| Crystal | System | Method | Remark | Activation barrier from the adsorbed state [eV] | Energy of the transition state above the separated reactants [eV] | Barrier for the reverse reaction [eV] | Overall activation energy, largest rise from any state to a later one [eV] |
|---|---|---|---|---|---|---|---|
| (2×2) reconstruction of clean InP(111)A | reaction SiH4(g) → SiH3* + H* (dissociative adsorption; SiH3 goes to the P atom and H to the In atom) at two bonded surface atoms (bare In and bare P), 1.80 nm² cell | ωB97M-V//r2SCAN+rVV10 | r2SCAN+rVV10 missed its lab check on barriers | 1.21 | 0.93 | 1.04 | 1.21 |